DFT results

Task: estimate the DFT-HSE06 result for NaO₈Os₂Rb₃ [P-3m1, no. 164].
Answer: magnitude of the largest Os magnetic moment within atomic spheres 0.69 Bohr magnetons and magnitude of the largest O magnetic moment within atomic spheres 0.18 Bohr magnetons